r²SCAN gives neutral antisite Ge on the Si sublattice (site 2 of 3) in Ge4Si3 (#119) (supercell of 70 atoms, under silicon-rich conditions) a formation energy of -0.03 eV.

HSE06 gives neutral antisite Se on the Pb sublattice (site 4 of 6) in SnPb6Se4Te3 (#8) (42-atom supercell, elemental reference states) (remark: doubtful: it includes the strain energy of another functional's geometry) a formation energy of 2.46 eV.

PBEsol predicts that a neutral O vacancy (1-fold site) in SrFeCr2O8 (P-3m1) (36-atom cell, from the pure elements) has a formation energy of 3.43 eV.

LDA gives neutral antisite Al on the Zn sublattice in Al7Zn2Y3 (#166) (48-atom supercell, elemental reference states) (remark: doubtful: it includes the strain energy of another functional's geometry) a formation energy of 0.31 eV.

HSE06 predicts that a neutral La vacancy (8-fold site) in Mg3La4Ag (P4/mmm) (32-atom cell, from the pure elements) (remark: doubtful: it includes the strain energy of another functional's geometry) has a formation energy of 1.89 eV.

HSE06 gives a neutral N vacancy (site 2 of 7) in Al3Ga3InN7 (#160) (42-atom supercell, elemental reference states) (remark: doubtful: it includes the strain energy of another functional's geometry) a formation energy of 3.63 eV.

MACE-MPA-0 (machine-learned potential) predicts that a neutral Ir vacancy in IrCaNaH6 (#216) (72-atom supercell, elemental reference states) has a formation energy of 7.94 eV.

MS1 gives neutral antisite Sn on the Ca sublattice (site 1 of 4) in Sn2Ca7GeN2 (#65) (24-atom supercell, elemental reference states) (remark: doubtful: it includes the strain energy of another functional's geometry) a formation energy of 1.33 eV.

GAM gives neutral antisite P on the Ru sublattice in filled skutterudite Ru4ThP12 (34-atom supercell, elemental reference states) (remark: doubtful: it includes the strain energy of another functional's geometry) a formation energy of 4.07 eV.

MACE-MPA-0 (machine-learned potential) gives neutral antisite La on the Sr sublattice in Ti2LaSrO6 (#121) (40-atom supercell, elemental reference states) a formation energy of -0.30 eV.

PET-MAD-S 1.6 (machine-learned potential) gives a neutral P-on-Bi antisite in Y3PBi2 (P-3m1) (24-atom cell, from the pure elements) a formation energy of -1.10 eV.

vdW-DF3-opt1 gives neutral antisite Hg on the Te sublattice (next to 1 Cd and 3 Hg) in HgCdSeTe (#156) (32-atom supercell, elemental reference states) (remark: doubtful: it includes the strain energy of another functional's geometry) a formation energy of 1.27 eV.